calcium lead copper oxide CaPbCu4O6 in P21/m, No. 11 | r²SCAN | isotropic Poisson ratio (VRH) 0.342 | longitudinal wave velocity of the polycrystalline aggregate 3.986 km/s | transverse sound velocity vt of the polycrystalline aggregate 1.952 km/s | Debye temperature ΘD from the average sound velocity 276.4 K
Lu4Sb2BiAs in R3m, No. 160, R3m order with 30% unlike pairs | N12 (remark: doubtful: it includes the strain energy of another functional's geometry) | heat of formation -0.9 eV per atom
Nb-Ir-Co compound NbIrCo2 in Amm2, No. 38, +2% uniaxial strain along [010], other dimensions held | GGA-PBEsol | density of states N(E) averaged over approximately EF ± 0.2 eV 0.846 states/eV per atom | strain-induced change in total energy 7.034 meV/atom | σ_uniaxial (tensile > 0) 8.988 GPa
MgFe2B2 in I4/mmm | HSE (remark: not the ground state; doubtful) | heat of formation 0.1 eV per atom